[HSE06 hybrid DFT] monoclinic CaNb2S6 (#12), ε_[100] = -2%, uniaxial: computed band gap = 1.7 eV
[DFT (PBEsol)] tetragonal Rh4AuMg3 (#123): computed band gap = 0.0 eV
[v2-sregTM] 1T-molybdenum disulfide (#164), under 4 GPa: computed band gap = 0.0 eV
[optPBE-vdW] monoclinic Ag3Al5 (#8), (001)-plane biaxial strain: -1%: computed band gap = 0.0 eV
[DSH] triclinic C7H3ClN2O2 (#2), under 6 GPa: computed band gap = 4.4 eV
[GW (G0W0@r²SCAN)] triclinic C6H8B2O4 (#2): computed band gap = 5.8 eV
[GW (G0W0@PBE)] cubic MgLi3 (#221): computed band gap = 0.0 eV
[HSE06 hybrid DFT] monoclinic Mg2Zn2CdSe4Te (#8), ordered, space group Cm, 50% unlike pairs: computed band gap = 1.6 eV